Calculated properties

Compound & Symmetry & Method & Result \\
\hline
Zr$_{4}$C$_{2}$AsS & P$\bar{6}$m2, No. 187 & DFT (r2SCAN) & elastic shear modulus 113 GPa; Young's modulus E 278 GPa; transverse contraction ratio 0.23; mass density 6.44 g cm⁻³; modulus of hydrostatic compression 171 GPa; universal elastic anisotropy (A$_{U}$) 0.17 \\
Y3Co2In3 & C2/m & DFT (r2SCAN) & mean Bader charge on yttrium atoms 1.51 e; mean Bader charge on cobalt atoms -0.86 e; mean Bader charge on indium atoms -0.94 e \\